DFT results

Task: estimate the ωB97X result for BiLuO4 (space group #13).
Answer: calculated smallest direct gap 6.764 eV